Computed values

Al0.67Sc0.33N (wurtzite), Mg content 8.33% and Hf content 8.33% of cation sites (σ = 0, Al24Sc16Hf4Mg4N48 SQS (one configuration), lowest path found for P reversal of 48 f.u., no constraint on the path) was studied in r²SCAN+rVV10 (remark: not checked against measurements), where its switching barrier equals 17.3 meV per formula unit.